Calculations on the Ta2O5(010) surface [Pmmn, orthorhombic] (6.6 Å thin film) with DFT (PBEsol) (remark: doubtful: it includes the strain energy of another functional's geometry) yield a surface energy of 0.92 J/m².
With DFT (PBEsol), we obtain for the neutral Al vacancy (V_{Al}) (site 3 of 4) in Al4As3Bi [P3m1, trigonal] (32 atoms/cell) a mean outward shift of the defect site's first shell of neighbours of -0.461 Å and a largest shift of a host atom of 1.848 Å.
With SevenNet-0+D3(BJ) (machine-learned potential), we obtain for CdMg2Cl6 [P-31m, trigonal] a bulk modulus of 19 GPa.
Calculations on the ordered Hg0.5Zn0.5Te(11-20) surface [R3m, rhombohedral] (4.4 Å thin film) with DFT-LDA yield a surface energy of 0.26 J/m².
Calculations on Ti substituting for Mn in MnGaGe [P4/nmm] (25% Ti) with vdW-DF-C09 yield a density of states within about 0.4 eV of the Fermi level of 0.474 states/eV per atom, a spin polarisation near the Fermi level of 14.04 %, a net spin moment of the cell of 6.645 μB and a largest spin moment on one atom of 2.341 μB.
Calculations on Ge2TiSiN4O2 [P1, triclinic] with LAK (remark: doubtful: it includes the strain energy of another functional's geometry) yield an energy of formation of -1.32 eV per atom.
Calculations on Cu3NiRu [I4mm, tetragonal] with DFT (PBEsol) yield a volume of 11.6 Å³ per atom.
Calculations on Ga3Te2S [C2/m, monoclinic] with PBE+D3(BJ) yield a volume of 27.5 Å³ per atom.
With DFT (PBEsol), we obtain for the VTiO4(010) surface [Cmmm, orthorhombic] (13.2 Å thin film) (remark: doubtful: it includes the strain energy of another functional's geometry) a surface energy of 0.53 J/m².
Calculations on the neutral S vacancy (V_{S}) (site 1 of 3) in ordered SnS1.5Se0.5 [P3m1, trigonal] (pure-element reservoirs, 24-atom supercell) with PET-MAD-S 1.6+D3(BJ) (machine-learned potential) yield a defect formation energy of 2.17 eV.
Calculations on the neutral Zn vacancy (V_{Zn}) (site 3 of 3) in ordered Mg0.25Zn0.75O [Cm, monoclinic] (biaxially strained by -2.4% in the (11-20) plane, supercell of 32 atoms, pure-element chemical potentials) with r2SCAN meta-GGA (remark: doubtful: it includes the strain energy of another functional's geometry) yield a defect formation energy of 6.14 eV.
With DFT (PBEsol), we obtain for a neutral Al-on-Ga antisite in ScGaAl2O6 [R3] (40-atom cell) a mean outward shift of the defect site's first shell of neighbours of -0.057 Å and a largest shift of a host atom of 0.069 Å.